The band of the antisymmetric Si-O stretch of O bonded to two Si (one mode per cell) at the reacting site before the step O-SiMe3* + MoO2Cl2 → O-MoO2Cl* + SiMe3Cl (earlier: SiMe3(NMe2) binds at O-H and loses NMe2 as HNMe2) on α-cristobalite SiO2(101) surface with 4.9 single silanol groups per nm² (lateral cell size 1.6 nm²) was studied in rev-vdW-DF2 (remark: such values missed their lab check in r2SCAN+rVV10), where its harmonic wavenumber equals 1042 cm-1.
The band of the Hf-O stretch of OH bonded to Hf (one mode per cell) at the reacting site before the step O-H* + SiH3(NSi2H6) → O-SiH3* + disilazane on hydroxylated monoclinic HfO2(-111) with terminal and bridging OH densities of 2.3 and 2.3 nm⁻² respectively (lateral cell size 1.3 nm²) was studied in DFT-PBEsol (remark: such values missed their lab check in r2SCAN+rVV10; less sure, as it couples to atoms that were held), where its harmonic wavenumber equals 513 cm-1.
Within PBEsol at r2SCAN's lattice, the Si_Ge-Hf_Ge associate in α-quartz GeO2 (space group P3_121) (charge 0, C1 symmetry, local vibrational mode: the 2nd highest of 9, mainly a stretch of O-Si) (remark: its lab check passed, but had no case like this; may lie within the host's longitudinal optical band) is found to have a harmonic wavenumber of 998 cm-1.
The band of the twist of BH2 bonded to Si and Sn (mixed with the bend of SiH bonded to B, two Si and Sn; one mode per cell) at the reacting site after the step BH3(g) → BH2* + H* (at the two atoms of one dimer (bare Si and bare Sn)) on (2×1) reconstruction of clean Si(001) (lateral cell size 2.4 nm²) was studied in DFT-PBEsol (remark: the product may have lower forms), where its harmonic wavenumber equals 633 cm-1.
The B_Si-B_Si associate in 4H-SiC (4H polytype, charge 0, C1 symmetry, local vibrational mode: the highest of 4, mainly a stretch of C-B) was studied in HSE06 at r2SCAN's lattice (remark: may lie within the host's longitudinal optical band), where its harmonic wavenumber equals 1010 cm-1.
Within PBEsol at r2SCAN's lattice, Sc on Ga's site next to interstitial N in wurtzite GaN (space group P63mc) (charge -1, C1 symmetry, local vibrational mode: the highest of 5, an asymmetric N-N-Ga stretch) (remark: the structure may be metastable in r2SCAN) is found to have a harmonic wavenumber of 1102 cm-1.
The band of the in-plane vibration of H bonded to three Ru (the higher in wavenumber of 2 such; one mode per cell) at the reacting site after the step NMe2* → MeN=CH2* + H* (earlier: NMe2 is adsorbed alone) on clean Ru(0001) (lateral cell size 1.0 nm²) was studied in rev-vdW-DF2 (remark: such values missed their lab check in r2SCAN+rVV10; the product may have lower forms), where its harmonic wavenumber equals 829 cm-1.
Within DFT-PBEsol, the band of the umbrella of CH3 bonded to N (mixed with the antisymmetric deformation of CH3 bonded to Si; 2 modes per cell) at the reacting site before the step SiMe3* → SiMe2* + Me* (earlier: SiMe3(NMe2) dissociates at its bond to NMe2) on clean Ir(111) (lateral cell size 1.0 nm²) (remark: such values missed their lab check in r2SCAN+rVV10) is found to have a harmonic wavenumber (intensity-weighted mean) of 1372 cm-1.